formula & case & functional & remark & result \\
\hline
bare ($\bar{1}$11) surface of monoclinic ZrO$_{2}$ & surface O atom (bonded to 3 Zr, and to Al of the adsorbate; 0.5 Å below the adsorbate-free surface's top heavy atom) beside intact adsorbed AlMe2(OiPr), surface coverage 0.75 nm⁻² & r2SCAN ΔSCF on r2SCAN+rVV10 geometries & its lab check passed, but had no case like this & E$_{B}$(O 1s) (adsorbate-free surface E$_{vac}$ = 0, calibrated to one experimental line) 535.59 eV; ΔBE(O 1s) vs. the substrate peak 0.44 eV; O 1s BE shift from the substrate line (initial-state part only) 0.02 eV; screening component of the substrate-referenced oxygen 1s binding-energy shift 0.42 eV \\
hydroxylated monoclinic HfO$_{2}$(001) surface (7.6 bridging OH/nm²) & O atom (bonded to H and C, and to Hf of the surface; donating an H bond to O) of intact adsorbed iPrOH, surface coverage 0.95 nm⁻² & PBEsol ΔSCF on r2SCAN+rVV10 geometries & its lab check passed, but had no case like this & E$_{B}$(O 1s) (adsorbate-free surface E$_{vac}$ = 0, calibrated to one experimental line) 538.33 eV; ΔBE(O 1s) vs. the substrate peak 2.93 eV \\